Sn3Ag2Au (space group #194) by DFT (PBEsol) -> E_f -0.1 eV per atom
HgCu2SiSe2Te2 (space group #39) by r2SCAN meta-GGA -> E_f -0.2 eV per atom
TiNb2Ca3O9 (space group #164) by GAM -> E_f -2.4 eV per atom
SnGa4Sb2Te (space group #42) by r²SCAN+D3(BJ) -> E_f -0.2 eV per atom
In11Nb5 (space group #99) by MACE-MPA-0 (machine-learned potential) -> E_f 0.1 eV per atom
SrRuNi3O8 (space group R-3m) by r2SCAN meta-GGA -> E_f -1.4 eV per atom
BiZr6Ti (space group #147) by HSE06 hybrid DFT (remark: doubtful: it includes the strain energy of another functional's geometry) -> E_f -0.1 eV per atom
Cu3FeC6N6 (space group #162) by DFT (PBEsol) -> E_f 0.3 eV per atom